Simulation summary

Task: estimate the r2SCAN result for Si2CGe in P3m1 (ε_biax = +0.8% in the (0001) plane).
Answer: resistivity from phonons at 300 K (in the basal plane) 69.24 μΩ cm, resistivity from phonons at 300 K (along c) 154.4 μΩ cm, electron-phonon coupling constant λ 0.598 and electrons' mean free path at 300 K 5.133 nm

Task: estimate the r2SCAN result for CoNi4Al5 in P4/mmm.
Answer: resistivity from phonons at 300 K (in the basal plane) 7.491 μΩ cm, resistivity from phonons at 300 K (along c) 8.146 μΩ cm, electron-phonon coupling constant λ 0.244 and electrons' mean free path at 300 K 17.93 nm

Task: estimate the r2SCAN result for Zr2MoAg in P4/mmm.
Answer: resistivity from phonons at 300 K (in the basal plane) 33.66 μΩ cm, resistivity from phonons at 300 K (along c) 23.36 μΩ cm, electron-phonon coupling constant λ 0.647 and electrons' mean free path at 300 K 4.255 nm

Task: estimate the r2SCAN result for CaBaSi4 in I-4m2.
Answer: resistivity from phonons at 300 K (in the basal plane) 32.10 μΩ cm, resistivity from phonons at 300 K (along c) 69.70 μΩ cm, electron-phonon coupling constant λ 0.436 and electrons' mean free path at 300 K 6.737 nm

Q: What does r2SCAN give for RuNiSrGe2 in I-4m2?
A: The resistivity from phonons at 300 K (in the basal plane) is 23.32 μΩ cm, the resistivity from phonons at 300 K (along c) is 15.23 μΩ cm, the electron-phonon coupling constant λ is 0.225 and the electrons' mean free path at 300 K is 10.99 nm.

Task: estimate the r2SCAN result for Cu3GeS4 in I-42m.
Answer: resistivity from phonons at 300 K (in the basal plane) 31.43 μΩ cm, resistivity from phonons at 300 K (along c) 31.83 μΩ cm, electron-phonon coupling constant λ 0.299 and electrons' mean free path at 300 K 7.567 nm

Task: estimate the PBEsol result for Ga2RuV5 in P-4m2 (remark: doubtful).
Answer: resistivity from phonons at 300 K (in the basal plane) 123.8 μΩ cm, resistivity from phonons at 300 K (along c) 226.4 μΩ cm, electron-phonon coupling constant λ 1.150 and electrons' mean free path at 300 K 1.005 nm

Q: What does r2SCAN give for Mo4Ta2Nb3 in P-3m1?
A: The resistivity from phonons at 300 K (in the basal plane) is 8.521 μΩ cm, the resistivity from phonons at 300 K (along c) is 10.22 μΩ cm, the electron-phonon coupling constant λ is 0.363 and the electrons' mean free path at 300 K is 10.19 nm.

Q: What does PBEsol give for Ru2Sc3Mg in P4/mmm?
A: The resistivity from phonons at 300 K (in the basal plane) is 13.48 μΩ cm, the resistivity from phonons at 300 K (along c) is 10.86 μΩ cm, the electron-phonon coupling constant λ is 0.238 and the electrons' mean free path at 300 K is 10.43 nm.

Task: estimate the PBEsol result for Sn2MoNb5 in P-4m2 (remark: doubtful).
Answer: resistivity from phonons at 300 K (in the basal plane) 155.1 μΩ cm, resistivity from phonons at 300 K (along c) 220.0 μΩ cm, electron-phonon coupling constant λ 1.322 and electrons' mean free path at 300 K 0.991 nm

Q: What does PBEsol give for Ir2Rh in P-3m1?
A: The resistivity from phonons at 300 K (in the basal plane) is 4.603 μΩ cm, the resistivity from phonons at 300 K (along c) is 5.093 μΩ cm, the electron-phonon coupling constant λ is 0.366 and the electrons' mean free path at 300 K is 9.005 nm.

Q: What does r2SCAN give for CaRuCuSi2 in I-4m2?
A: The resistivity from phonons at 300 K (in the basal plane) is 20.07 μΩ cm, the resistivity from phonons at 300 K (along c) is 30.13 μΩ cm, the electron-phonon coupling constant λ is 0.356 and the electrons' mean free path at 300 K is 6.234 nm.

Q: What does r2SCAN give for Cu2AgPd3 in P4/mmm?
A: The resistivity from phonons at 300 K (in the basal plane) is 3.140 μΩ cm, the resistivity from phonons at 300 K (along c) is 4.720 μΩ cm, the electron-phonon coupling constant λ is 0.121 and the electrons' mean free path at 300 K is 44.21 nm.

Q: What does PBEsol give for Pd5Cu in P-62m?
A: The resistivity from phonons at 300 K (in the basal plane) is 27.78 μΩ cm, the resistivity from phonons at 300 K (along c) is 34.62 μΩ cm, the electron-phonon coupling constant λ is 0.426 and the electrons' mean free path at 300 K is 3.845 nm.

Q: What does PBEsol give for Ca3Sr2La in P4/mmm (remark: doubtful)?
A: The resistivity from phonons at 300 K (in the basal plane) is 136.2 μΩ cm, the resistivity from phonons at 300 K (along c) is 232.1 μΩ cm, the electron-phonon coupling constant λ is 0.483 and the electrons' mean free path at 300 K is 3.034 nm.

Q: What does r2SCAN give for CuNiSn4 in P4/mmm?
A: The resistivity from phonons at 300 K (in the basal plane) is 11.72 μΩ cm, the resistivity from phonons at 300 K (along c) is 10.25 μΩ cm, the electron-phonon coupling constant λ is 0.378 and the electrons' mean free path at 300 K is 11.13 nm.

Task: estimate the PBEsol result for W2C in P-31m.
Answer: resistivity from phonons at 300 K (in the basal plane) 39.07 μΩ cm, resistivity from phonons at 300 K (along c) 38.11 μΩ cm, electron-phonon coupling constant λ 0.912 and electrons' mean free path at 300 K 2.728 nm
As measured, W2C (phase not stated) has a resistivity of 80 μΩ cm (approximate). As measured, W2C (β) has a resistivity of 81 μΩ cm (293 K).

Q: What does PBEsol give for RuTa5 in P4/mmm?
A: The resistivity from phonons at 300 K (in the basal plane) is 10.11 μΩ cm, the resistivity from phonons at 300 K (along c) is 25.85 μΩ cm, the electron-phonon coupling constant λ is 0.438 and the electrons' mean free path at 300 K is 7.419 nm.

Q: What does r2SCAN give for PtYGe3 in I4mm?
A: The resistivity from phonons at 300 K (in the basal plane) is 29.52 μΩ cm, the resistivity from phonons at 300 K (along c) is 82.62 μΩ cm, the electron-phonon coupling constant λ is 0.685 and the electrons' mean free path at 300 K is 5.526 nm.

Task: estimate the r2SCAN result for AlTa4Si in I422.
Answer: resistivity from phonons at 300 K (in the basal plane) 64.86 μΩ cm, resistivity from phonons at 300 K (along c) 25.93 μΩ cm, electron-phonon coupling constant λ 0.540 and electrons' mean free path at 300 K 3.415 nm

Q: What does r2SCAN give for V2SiSb3 in P-4m2?
A: The resistivity from phonons at 300 K (in the basal plane) is 75.10 μΩ cm, the resistivity from phonons at 300 K (along c) is 104.4 μΩ cm, the electron-phonon coupling constant λ is 0.347 and the electrons' mean free path at 300 K is 3.859 nm.

Task: estimate the r2SCAN result for Cu2Rh in I4/mmm.
Answer: resistivity from phonons at 300 K (in the basal plane) 9.464 μΩ cm, resistivity from phonons at 300 K (along c) 15.25 μΩ cm, electron-phonon coupling constant λ 0.269 and electrons' mean free path at 300 K 7.705 nm

Task: estimate the PBEsol result for Zr4GaC2S in P-6m2 (remark: doubtful).
Answer: resistivity from phonons at 300 K (in the basal plane) 21.35 μΩ cm

Task: estimate the r2SCAN result for ZnGaZr6 in P-6m2 (remark: doubtful).
Answer: resistivity from phonons at 300 K (in the basal plane) 117.5 μΩ cm, resistivity from phonons at 300 K (along c) 147.6 μΩ cm, electron-phonon coupling constant λ 0.846 and electrons' mean free path at 300 K 1.385 nm